Ba1 Cs1 I3 (space group Pnma) by r2SCAN+rVV10 -> calculated E_g (direct) 3.90 eV
Tl2CaF4 (space group I4/mmm) by HSE -> calculated E_g (direct) 4.73 eV